DFT results

Q: What does MACE-MPA-0 (machine-learned potential) give for Ga3AlPSb3 (Cm)?
A: The lowest optical phonon frequency at Γ (imaginary shown as negative) is 51.87 cm-1.

Task: estimate the HSE06 hybrid DFT result for Al2CoY (Cmcm, #63) (+1.5% [100] uniaxial strain, lateral dimensions fixed).
Answer: lowest optical phonon frequency at Γ (imaginary shown as negative) 112.0 cm-1

Task: estimate the PET-OMat-S (machine-learned potential) result for GaAlPd2 (P4/mmm, #123).
Answer: lowest optical phonon frequency at Γ (imaginary shown as negative) 74.26 cm-1

Q: What does MACE-MPA-0+D3(BJ) (machine-learned potential) give for Mg2Si2GeO8 (C2, #5)?
A: The lowest optical phonon frequency at Γ (imaginary shown as negative) is 191.5 cm-1.

Q: What does PET-OMat-S (machine-learned potential) give for SnAuLa (P6_3mc, #186) (ε_biax = -1% in the (0001) plane)?
A: The lowest optical phonon frequency at Γ (imaginary shown as negative) is 42.40 cm-1.

Task: estimate the DFT (PBEsol) result for TiMoSiGe3 (C2, #5).
Answer: lowest optical phonon frequency at Γ (imaginary shown as negative) 115.0 cm-1

Q: What does SOGGA give for HgSrSi (P6_3/mmc, #194) (uniaxial strain ε = +0.8% along [0001])?
A: The lowest optical phonon frequency at Γ (imaginary shown as negative) is 51.00 cm-1.

Q: What does DFT (PBEsol) give for Zn2Cu2Ca3P4 (P-3m1, #164) (uniaxial strain ε = -1.5% along [0001])?
A: The lowest optical phonon frequency at Γ (imaginary shown as negative) is 60.02 cm-1.

Q: What does PET-OMat-S (machine-learned potential) give for Sn2YN3 (P-3m1, #164)?
A: The lowest optical phonon frequency at Γ (imaginary shown as negative) is -395.9 cm-1.

Task: estimate the MACE-MPA-0 (machine-learned potential) result for WSnCaO6 (P312, #149).
Answer: lowest optical phonon frequency at Γ (imaginary shown as negative) 74.56 cm-1

Task: estimate the r2SCAN meta-GGA result for ZnAu2SiO4 (I-4, #82).
Answer: lowest optical phonon frequency at Γ (imaginary shown as negative) -117.0 cm-1

Q: What does DFT (PBEsol) give for HfThBr8 (I-4m2) (on the lattice of HfThCl8)?
A: The lowest optical phonon frequency at Γ (imaginary shown as negative) is -54.80 cm-1.

Task: estimate the PET-OMAD-S (machine-learned potential) result for CaCu2GeTe4 (I-42m, #121).
Answer: lowest optical phonon frequency at Γ (imaginary shown as negative) 17.53 cm-1

Task: estimate the PET-OMAD-S (machine-learned potential) result for Zn2CdSTeSe (C2, #5).
Answer: lowest optical phonon frequency at Γ (imaginary shown as negative) 45.92 cm-1

Task: estimate the r2SCAN meta-GGA result for Mg3BeTe4 (P-43m).
Answer: lowest optical phonon frequency at Γ (imaginary shown as negative) 60.93 cm-1

Task: estimate the DFT (PBEsol) result for Al2AsSb (R3m, #160).
Answer: lowest optical phonon frequency at Γ (imaginary shown as negative) 56.68 cm-1

Q: What does HSE06 hybrid DFT give for Ba3Sb2O8 (R-3m, #166) (biaxially strained by +2.4% in the (0001) plane, cell otherwise fixed)?
A: The lowest optical phonon frequency at Γ (imaginary shown as negative) is -58.06 cm-1.

Q: What does HSE06 hybrid DFT give for SnCdPb2Se4 (R3m, #160) (uniaxial strain ε = +1.6% along [0001])?
A: The lowest optical phonon frequency at Γ (imaginary shown as negative) is 32.48 cm-1.

Q: What does r2SCAN meta-GGA give for AlIn4Sb5 (I-4, #82)?
A: The lowest optical phonon frequency at Γ (imaginary shown as negative) is 52.60 cm-1, the orientation-averaged phonon thermal conductivity at room temperature is 11.05 W/m·K, the lattice thermal conductivity perpendicular to the c axis at room temperature is 11.19 W/m·K, the lattice thermal conductivity κ_L along c at room temperature is 10.77 W/m·K and the isotropic average of the lattice thermal conductivity tensor at room temperature in the absence of isotopic disorder is 11.10 W/m·K.

Q: What does r2SCAN meta-GGA give for brownmillerite In2Sr2O5?
A: The lowest optical phonon frequency at Γ (imaginary shown as negative) is 76.03 cm-1, the ε_∞ (isotropic average) is 3.860 and the mean long-wavelength refractive index is 1.965.

Task: estimate the DFT (PBEsol) result for In5N2As3 (Imm2, #44).
Answer: lowest optical phonon frequency at Γ (imaginary shown as negative) 42.50 cm-1

Q: What does MACE-MPA-0 (machine-learned potential) give for Al3BN2As2 (P3m1, #156)?
A: The lowest optical phonon frequency at Γ (imaginary shown as negative) is 75.03 cm-1.

Task: estimate the DFT (PBEsol) result for Ga2BAlN3As (Pm, #6).
Answer: lowest optical phonon frequency at Γ (imaginary shown as negative) 110.6 cm-1

Q: What does HSE06 hybrid DFT give for PdCsCl3 (C2/m, #12)?
A: The lowest optical phonon frequency at Γ (imaginary shown as negative) is 19.23 cm-1.